{"compound": "adsorbed Al(CH3)2 on Mo(111)", "method": "rev-vdW-DF2", "maximum Al-C bond length within the adsorbate [Å]": 2.18}